Calculated properties

formula & space group & case & method & remark & IP [eV] & experimental value \\
\hline
BaSeS(0 1 0) surface & Cc & 4.9 Å thick layer & PBE+D3 & - & 5.26 & - \\
Sr$_2$NF (strontium nitride fluoride) & R$\bar{3}$m & (11$\bar{2}$0) slab, 3.8 Å thick layer & PBE & - & 2.19 & - \\
Sn$_3$PbO$_4$ (tin lead oxide) & - & freestanding sheet & PBEsol & doubtful & 5.47 & - \\
W$_2$SSe$_3$ & C2/m & freestanding sheet, 1 ML & PBE+D3(BJ) & doubtful & 5.03 & - \\
roquesite (copper indium disulfide) & - & (1 1 0) slab, 3.9 Å thick layer & LDA & - & 5.48 & CuInS2 (I-42d): ionisation energy 5.05 eV \\
4H-SnS2 & P63mc & sheet, 3 layers & r²SCAN+D3(BJ) & - & 7.05 & SnS2 (P-3m1): ionisation energy 6.44 eV (single crystal, 300 K, slight surface contamination, possible band bending, XPS) \\
HgMgTe$_2$ (mercury magnesium telluride) & R3m & (11$\bar{2}$0) slab, 6.9 Å thick layer & r2SCAN & - & 5.47 & - \\
α-gallium mononitride(10$\bar{1}$0) surface & - & 8.3 Å thick layer & LDA & - & 6.05 & GaN (P63mc): ionisation energy 7.5 eV (p-type; sum of electron affinity and band gap) \\
YNbO4 & P2/c & (001) surface, 10.5 Å film & LDA & - & 7.33 & - \\
Bi$_2$Te$_3$ (dibismuth tritelluride) & R$\bar{3}$m & freestanding sheet, 3 layers thick & r2SCAN & - & 5.01 & Bi2Te3 (R-3m): ionisation energy 5.3 eV (photoemission threshold) \\
2H-CdI2 & P-3m1 & sheet, 3 layers & HSE06@PBE & - & 6.82 & - \\
thortveitite-type magnesium diarsenate(1 1 0) surface & C2/m & 5.1 Å thick layer & HSE06@PBE & doubtful: the cells may differ in a second way, such as a distortion that only some of them made, so their differences needn't come from the stated change & 9.05 & - \\